Within N12, a substitutional Sb impurity at the Cr site (Sb_{Cr}) in Cu3Au-type CrPt3 (1/8 substitution) (remark: doubtful) is found to have a net spin magnetization integrated over the cell of 19.76 μB. Sc substituting for Ta in TaCo2 (space group Fd-3m) (1 in 8) was studied in DFT (r2SCAN) (remark: doubtful), where its net spin magnetization integrated over the cell equals 22.98 μB. Within DFT-PBEsol, In substituting for Mo (site 3 of 3) in a sheet of TaMo3ReS10 (1 in 6) is found to have a net spin magnetization integrated over the cell of 0.997 μB and a largest local spin magnetic moment μ_spin of 0.280 μB. A neutral Fr vacancy in FrBe2BO3F2 (space group R32) (36-atom cell) was studied in DFT-PBEsol, where its net spin magnetization integrated over the cell equals 1 μB and its largest local spin magnetic moment μ_spin equals 0.057 μB. Within DFT (r2SCAN), Co substituting for Ir in IrRhIn2 (space group Fm-3m) (1 in 8) (remark: doubtful) is found to have a net spin magnetization integrated over the cell of 1.154 μB. Within r2SCAN+rVV10, a substitutional P impurity at the O site (P_{O}) in Sr3SiO (space group Pnma, no. 62) (25% P-doped) (remark: doubtful: the moment doesn't fit the electron count, so bands are partly filled on this k-mesh) is found to have a net spin magnetization integrated over the cell of 0.667 μB and a largest local spin magnetic moment μ_spin of 0.040 μB. A substitutional Pd impurity at the Ta site (Pd_{Ta}) (site 1 of 2) in bismuth tantalate (space group P-1, no. 2) (1/4 substitution) was studied in SCAN+rVV10, where its net spin magnetization integrated over the cell equals 1 μB and its largest local spin magnetic moment μ_spin equals 0.243 μB. A substitutional Fe impurity at the Mn site (Fe_{Mn}) in Zr2TiMnS6 (space group R3, no. 146) (1/4 substitution) was studied in hybrid DFT (HSE06) (remark: doubtful), where its net spin magnetization integrated over the cell equals 17.21 μB and its largest local spin magnetic moment μ_spin equals 4.298 μB. Within hybrid DFT (HSE06), Mo substituting for Sb in Ba3MnSb2O9 (space group P-3m1) (1 in 4) (remark: doubtful: the run may have ended in a false, metastable or unconverged electronic or spin state) is found to have a net spin magnetization integrated over the cell of 9.123 μB. Within AM05, a neutral K-site vacancy (V_{K}) in KLaO2 (space group P63/mmc, no. 194) (32 atoms per supercell) is found to have a net spin magnetization integrated over the cell of 0.964 μB and a largest local spin magnetic moment μ_spin of 0.075 μB. A neutral Al vacancy (site 7 of 8) in Al8PAs5Sb2 (space group Pm) (64-atom cell) was studied in mTASK (remark: doubtful: the moment doesn't fit the electron count, so bands are partly filled on this k-mesh), where its net spin magnetization integrated over the cell equals 2 μB and its largest local spin magnetic moment μ_spin equals 0.350 μB. Within DFT (r2SCAN), a substitutional Pt impurity at the Ti site (Pt_{Ti}) in GdFeO3-type YTiO3 (1/8 substitution) (remark: doubtful) is found to have a net spin magnetization integrated over the cell of 5.976 μB.